Computed values

formula & system & functional & Sn height above the topmost atoms of the clean surface [Å] & off-center displacement of Sn [Å] & distance from the tin atom to its nearest silicon neighbor [Å] & distance from the tin atom to its nearest zirconium neighbor [Å] & net Bader charge of Sn [e] & maximum displacement of the host atoms [Å] \\
\hline
Sn in place of one Si atom 5.6 Å below the Si-terminated ZrSi2(021) surface & axes c < a < b & rev-vdW-DF2 & -5.59 & 0.16 & 2.61 & 2.78 & -0.57 & 0.22 \\